Calculations on O1-nickel dioxide ((0001)-plane biaxial strain: +1%) with PBE+D3(BJ) yield a strain energy of 2.238 meV per atom and an average of the two in-plane principal stresses (tension taken as positive) of 3.736 GPa.
Calculations on WMo3Se3Te5 in Pm ((001)-plane biaxial strain: -3%) with r2SCAN+D3(BJ) yield a calculated band gap of 0.00 eV.